Relaxed structures from a DFT study of AsH3 adsorbed on bare bixbyite In2O3(111)

They can include metastable forms and reference structures, such as a clean host or a free molecule. Learned potentials proposed many of the starting structures, and made any amorphous part.

A slab (AsH3In48O72), relaxed in r2SCAN+rVV10 with the first 40 atoms held:
124
Lattice="14.3236 0 0 -7.1618 12.4046 0 0 0 25" pbc="T T F"
O -0.072 6.263 5
O 1.769 9.211 5
O -1.705 9.331 5
O 3.417 6.011 5.369
O -3.668 6.436 5.37
O 0.243 12.359 5.369
O 10.505 0.03 5.508
O 8.788 2.981 5.468
O 1.933 3.287 5.507
O 5.347 3.3 5.468
O 7.343 6.12 5.468
O 9.039 9.083 5.508
In -0.003 8.268 5.784
In 6.966 1.944 5.857
In 9.152 5.06 5.857
In 5.36 5.396 5.857
In -1.804 5.543 5.966
In 3.259 8.071 5.965
In -1.462 11.191 5.966
In 10.611 2.016 6.104
In 3.6 2.203 6.105
In 1.517 5.307 6.093
In 7.268 8.181 6.105
In -3.327 8.433 6.094
In 1.802 11.065 6.093
In 0.326 2.225 6.333
In -5.4 11.005 6.333
In 5.066 11.575 6.333
O 1.904 0.682 6.372
O 12.775 1.308 6.37
O 6.798 10.41 6.373
O 5.116 0.781 6.595
O 11.085 4.04 6.595
O 5.277 7.579 6.595
O -0.346 4.232 6.854
O 3.665 9.989 6.854
O -3.326 10.585 6.854
O 1.596 7.308 7.069
O -1.633 7.364 7.07
O 0.03 10.133 7.069
O 7.222 2.205 7.961
O 5.447 5.044 7.967
O 8.803 5.15 7.965
O 10.515 1.815 8.24
O 3.476 2.384 8.241
O 7.485 8.206 8.249
O 1.928 4.87 8.387
O -3.913 8.297 8.394
O 1.979 11.64 8.398
O 0.306 1.981 8.489
O -5.595 11.135 8.492
O 5.282 11.673 8.483
In 5.365 1.299 8.736
In 5.596 7.109 8.743
In 2.059 0.827 8.768
In 12.572 1.367 8.785
In 10.532 3.989 8.753
In 6.851 10.218 8.79
In -0.004 4.143 8.978
In 7.157 4.136 8.98
In -3.574 10.324 8.968
In 3.572 10.338 8.975
In 1.744 6.919 9.116
In -2.044 7.43 9.117
In 0.293 10.455 9.118
In 8.7 1.155 9.175
In 3.792 4.282 9.196
In 8.971 6.957 9.175
O -0.302 6.287 9.52
O 1.888 9.011 9.532
O -1.585 9.53 9.536
O -1.933 3.378 9.61
O 5.195 9.031 9.592
O -3.236 12.371 9.559
O 6.813 0.059 9.727
O 10.863 5.872 9.726
O 3.8 6.466 9.74
O 5.515 3.106 10.006
O 8.868 3.228 10.003
O 7.087 6.071 10.003
O 1.682 0.876 10.865
O 12.675 0.913 10.868
O 7.108 10.573 10.923
O 0.335 4.019 11.116
O -3.896 10.168 11.153
O 3.585 10.687 11.165
O 9.011 0.706 11.323
O 9.195 7.461 11.329
O 3.244 4.207 11.359
O 1.552 6.957 11.641
O -1.93 7.577 11.636
O 0.364 10.279 11.636
In -0.324 6.047 11.655
In 2.075 9.093 11.667
In -1.756 9.646 11.669
In -3.714 12.311 11.732
In 5.352 9.48 11.768
In 0.002 0.072 11.936
In 7.047 0.083 11.859
In 10.972 0.239 11.914
In -1.54 2.978 11.851
In 10.729 6.053 11.859
In 3.684 6.237 11.87
In 8.618 9.411 11.899
In 1.807 2.742 11.984
In 8.937 2.891 12.101
In 5.178 3.215 12.105
In 7.348 6.29 12.1
O 6.971 2.138 12.519
O -1.928 4.967 12.479
O 8.981 4.974 12.523
O 5.519 5.295 12.52
O 3.814 8.236 12.488
O -1.889 11.576 12.485
O 3.652 1.827 12.617
O 10.897 2.236 12.604
O 6.937 8.328 12.609
O 0.064 1.941 12.922
O 5.426 11.488 13.05
O -5.513 11.376 13.05
H 5.499 11.481 14.012
H 2.621 0.356 14.893
As -5.505 11.579 14.871
H -4.353 10.604 15.127

A slab (AsH3In48O72), relaxed in r2SCAN+rVV10 with the first 40 atoms held:
124
Lattice="14.3236 0 0 -7.1618 12.4046 0 0 0 25" pbc="T T F"
O -0.072 6.263 5
O 1.769 9.211 5
O -1.705 9.331 5
O 3.417 6.011 5.369
O -3.668 6.436 5.37
O 0.243 12.359 5.369
O 10.505 0.03 5.508
O 8.788 2.981 5.468
O 1.933 3.287 5.507
O 5.347 3.3 5.468
O 7.343 6.12 5.468
O 9.039 9.083 5.508
In -0.003 8.268 5.784
In 6.966 1.944 5.857
In 9.152 5.06 5.857
In 5.36 5.396 5.857
In -1.804 5.543 5.966
In 3.259 8.071 5.965
In -1.462 11.191 5.966
In 10.611 2.016 6.104
In 3.6 2.203 6.105
In 1.517 5.307 6.093
In 7.268 8.181 6.105
In -3.327 8.433 6.094
In 1.802 11.065 6.093
In 0.326 2.225 6.333
In -5.4 11.005 6.333
In 5.066 11.575 6.333
O 1.904 0.682 6.372
O 12.775 1.308 6.37
O 6.798 10.41 6.373
O 5.116 0.781 6.595
O 11.085 4.04 6.595
O 5.277 7.579 6.595
O -0.346 4.232 6.854
O 3.665 9.989 6.854
O -3.326 10.585 6.854
O 1.596 7.308 7.069
O -1.633 7.364 7.07
O 0.03 10.133 7.069
O 7.222 2.205 7.961
O 5.446 5.043 7.967
O 8.803 5.151 7.964
O 10.514 1.815 8.239
O 3.475 2.383 8.242
O 7.484 8.206 8.249
O 1.929 4.87 8.387
O -3.913 8.297 8.395
O 1.978 11.64 8.397
O 0.308 1.982 8.49
O -5.595 11.136 8.492
O 5.282 11.673 8.483
In 5.364 1.299 8.736
In 5.596 7.108 8.742
In 2.06 0.828 8.773
In 12.572 1.368 8.781
In 10.531 3.989 8.753
In 6.852 10.219 8.79
In -0.003 4.143 8.978
In 7.157 4.136 8.981
In -3.575 10.325 8.97
In 3.57 10.337 8.973
In 1.745 6.919 9.115
In -2.045 7.43 9.117
In 0.293 10.455 9.118
In 8.699 1.155 9.173
In 3.792 4.282 9.198
In 8.97 6.956 9.176
O -0.301 6.287 9.52
O 1.888 9.01 9.533
O -1.586 9.53 9.534
O -1.933 3.38 9.608
O 5.195 9.032 9.588
O -3.236 12.373 9.562
O 6.813 0.058 9.727
O 10.861 5.872 9.726
O 3.801 6.467 9.742
O 5.515 3.106 10.006
O 8.868 3.228 10.003
O 7.087 6.071 10.003
O 1.682 0.868 10.873
O 12.677 0.917 10.862
O 7.113 10.571 10.924
O 0.335 4.018 11.116
O -3.9 10.171 11.154
O 3.583 10.683 11.164
O 9.015 0.705 11.32
O 9.194 7.457 11.332
O 3.241 4.207 11.36
O 1.552 6.957 11.645
O -1.931 7.576 11.635
O 0.364 10.277 11.632
In -0.324 6.046 11.656
In 2.074 9.091 11.67
In -1.757 9.645 11.666
In -3.71 12.313 11.739
In -1.542 2.978 11.848
In 5.352 9.482 11.756
In -0.002 0.072 11.939
In 7.05 0.081 11.858
In 10.976 0.235 11.908
In 10.729 6.05 11.859
In 3.683 6.237 11.872
In 8.617 9.404 11.904
In 1.804 2.739 11.988
In 8.939 2.887 12.101
In 5.178 3.214 12.105
In 7.347 6.287 12.101
O 6.972 2.135 12.517
O -1.928 4.966 12.479
O 8.98 4.971 12.523
O 5.518 5.293 12.522
O 3.816 8.238 12.488
O -1.885 11.574 12.485
O 3.653 1.829 12.614
O 10.898 2.231 12.608
O 6.93 8.326 12.608
O 0.053 1.942 12.921
O -5.517 11.353 13.045
O 5.427 11.504 13.061
H -5.522 11.44 14.006
As 5.554 11.47 14.885
H 11.853 0.301 15.136
H 4.356 10.544 15.107

A slab (AsH3In48O72), relaxed in r2SCAN+rVV10 with the first 40 atoms held:
124
Lattice="14.3236 0 0 -7.1618 12.4046 0 0 0 25" pbc="T T F"
O -0.072 6.263 5
O 1.769 9.211 5
O -1.705 9.331 5
O 3.417 6.011 5.369
O -3.668 6.436 5.37
O 0.243 12.359 5.369
O 10.505 0.03 5.508
O 8.788 2.981 5.468
O 1.933 3.287 5.507
O 5.347 3.3 5.468
O 7.343 6.12 5.468
O 9.039 9.083 5.508
In -0.003 8.268 5.784
In 6.966 1.944 5.857
In 9.152 5.06 5.857
In 5.36 5.396 5.857
In -1.804 5.543 5.966
In 3.259 8.071 5.965
In -1.462 11.191 5.966
In 10.611 2.016 6.104
In 3.6 2.203 6.105
In 1.517 5.307 6.093
In 7.268 8.181 6.105
In -3.327 8.433 6.094
In 1.802 11.065 6.093
In 0.326 2.225 6.333
In -5.4 11.005 6.333
In 5.066 11.575 6.333
O 1.904 0.682 6.372
O 12.775 1.308 6.37
O 6.798 10.41 6.373
O 5.116 0.781 6.595
O 11.085 4.04 6.595
O 5.277 7.579 6.595
O -0.346 4.232 6.854
O 3.665 9.989 6.854
O -3.326 10.585 6.854
O 1.596 7.308 7.069
O -1.633 7.364 7.07
O 0.03 10.133 7.069
O 7.218 2.193 7.96
O 5.454 5.052 7.958
O 8.806 5.157 7.956
O 10.518 1.815 8.233
O 3.475 2.383 8.236
O 7.487 8.204 8.235
O 1.931 4.865 8.37
O -3.917 8.294 8.365
O 1.974 11.642 8.366
O 0.309 1.987 8.468
O -5.6 11.14 8.468
O 5.278 11.681 8.469
In 2.047 0.825 8.829
In 5.356 1.282 8.765
In 12.58 1.362 8.829
In 10.529 3.99 8.752
In 5.601 7.126 8.754
In 6.848 10.219 8.829
In -0.002 4.133 8.975
In 7.16 4.135 8.969
In -3.587 10.334 8.97
In 3.575 10.337 8.973
In 1.738 6.906 9.116
In -2.051 7.442 9.116
In 0.303 10.459 9.123
In 8.716 1.143 9.193
In 3.793 4.278 9.191
In 8.969 6.978 9.191
O -0.313 6.279 9.481
O 1.878 8.991 9.476
O -1.574 9.532 9.474
O -1.935 3.403 9.581
O 5.178 9.03 9.579
O -3.252 12.373 9.577
O 6.834 0.066 9.748
O 10.848 5.884 9.713
O 3.802 6.453 9.714
O 5.515 3.116 9.986
O 8.868 3.232 9.981
O 7.099 6.071 9.988
O 1.634 0.904 10.881
O 12.727 0.965 10.881
O 7.121 10.545 10.88
O 0.343 4.034 11.097
O -3.848 10.085 11.087
O 3.489 10.681 11.096
O 9.067 0.711 11.322
O 3.24 4.224 11.353
O 9.199 7.488 11.35
In -0.33 6.041 11.613
O 1.547 6.953 11.58
O -1.911 7.584 11.578
In 2.091 9.089 11.609
In -1.774 9.667 11.606
O 0.355 10.239 11.562
In 10.721 6.069 11.841
In 3.711 6.25 11.842
In 7.099 0.059 11.897
In -1.519 2.962 11.86
In 5.352 9.609 11.854
In -3.833 12.238 11.852
In 11.062 0.201 11.973
In 1.805 2.725 11.983
In 8.616 9.483 11.978
In 8.97 2.881 12.076
In 5.176 3.208 12.085
In 7.355 6.326 12.087
In 0 0.001 12.163
O -1.936 4.982 12.445
O 3.813 8.236 12.446
O -1.888 11.58 12.443
O 6.989 2.169 12.493
O 8.978 4.975 12.486
O 5.533 5.291 12.484
O 3.671 1.832 12.587
O 10.906 2.26 12.601
O 6.912 8.317 12.581
O -5.461 11.342 12.948
O 0.072 2.005 12.953
O 5.384 11.466 12.951
As 7.856 0.015 14.709
H 8.868 1.01 15.215
H 6.69 0.556 15.483
H 1.056 11.327 15.685

A slab (AsH3In48O72), relaxed in r2SCAN+rVV10 with the first 40 atoms held:
124
Lattice="14.3236 0 0 -7.1618 12.4046 0 0 0 25" pbc="T T F"
O -0.072 6.263 5
O 1.769 9.211 5
O -1.705 9.331 5
O 3.417 6.011 5.369
O -3.668 6.436 5.37
O 0.243 12.359 5.369
O 10.505 0.03 5.508
O 8.788 2.981 5.468
O 1.933 3.287 5.507
O 5.347 3.3 5.468
O 7.343 6.12 5.468
O 9.039 9.083 5.508
In -0.003 8.268 5.784
In 6.966 1.944 5.857
In 9.152 5.06 5.857
In 5.36 5.396 5.857
In -1.804 5.543 5.966
In 3.259 8.071 5.965
In -1.462 11.191 5.966
In 10.611 2.016 6.104
In 3.6 2.203 6.105
In 1.517 5.307 6.093
In 7.268 8.181 6.105
In -3.327 8.433 6.094
In 1.802 11.065 6.093
In 0.326 2.225 6.333
In -5.4 11.005 6.333
In 5.066 11.575 6.333
O 1.904 0.682 6.372
O 12.775 1.308 6.37
O 6.798 10.41 6.373
O 5.116 0.781 6.595
O 11.085 4.04 6.595
O 5.277 7.579 6.595
O -0.346 4.232 6.854
O 3.665 9.989 6.854
O -3.326 10.585 6.854
O 1.596 7.308 7.069
O -1.633 7.364 7.07
O 0.03 10.133 7.069
O 7.218 2.201 7.965
O 5.458 5.043 7.961
O 8.804 5.161 7.966
O 10.524 1.816 8.248
O 3.474 2.387 8.241
O 7.485 8.198 8.241
O 1.927 4.867 8.398
O -3.911 8.296 8.387
O 1.977 11.641 8.394
O 0.303 1.989 8.483
O -5.601 11.144 8.489
O 5.276 11.679 8.492
In 10.518 4 8.742
In 5.602 7.105 8.736
In 2.057 0.829 8.784
In 5.348 1.285 8.753
In 12.582 1.359 8.791
In 6.846 10.203 8.767
In 0.003 4.138 8.975
In 7.163 4.135 8.98
In -3.574 10.333 8.978
In 3.563 10.334 8.968
In 1.744 6.919 9.118
In -2.044 7.43 9.117
In 0.292 10.456 9.116
In 8.699 1.153 9.175
In 3.809 4.289 9.175
In 8.972 6.975 9.196
O -0.304 6.26 9.532
O 1.881 9.009 9.535
O -1.568 9.519 9.519
O -1.941 3.386 9.593
O 5.168 9.018 9.558
O -3.272 12.385 9.61
O 6.814 0.057 9.726
O 10.859 5.876 9.74
O 3.803 6.471 9.727
O 5.521 3.107 10.003
O 8.873 3.227 10.003
O 7.091 6.071 10.006
O 1.613 0.967 10.868
O 12.762 0.959 10.924
O 7.077 10.506 10.864
O -3.851 10.101 11.117
O 0.298 3.952 11.165
O 3.589 10.691 11.153
O 9.023 0.707 11.329
O 3.265 4.243 11.323
O 9.181 7.488 11.359
O 1.555 6.946 11.636
O -1.915 7.578 11.64
O 0.363 10.284 11.636
In -0.327 6.057 11.667
In 2.067 9.098 11.669
In 5.355 9.461 11.731
In -1.765 9.658 11.655
In -1.63 3.026 11.768
In 7.037 0.082 11.859
In 11 0.231 11.899
In 1.88 2.779 11.914
In 10.719 6.092 11.87
In 3.708 6.256 11.859
In -3.815 12.246 11.851
In -7.103 12.363 11.936
In 8.63 9.465 11.984
In 8.933 2.891 12.1
In 5.194 3.215 12.101
In 7.354 6.309 12.105
O 6.976 2.136 12.523
O -1.938 4.98 12.488
O 8.985 4.974 12.52
O 5.525 5.295 12.519
O 3.805 8.248 12.484
O -1.899 11.587 12.479
O 3.647 1.846 12.604
O 10.903 2.229 12.609
O 6.915 8.325 12.617
O -5.515 11.375 12.922
O 5.443 11.488 13.05
O 0.072 1.958 13.05
H 0.03 1.897 14.013
H 6.163 9.954 14.888
As 5.62 11.38 14.87
H 4.2 10.868 15.129
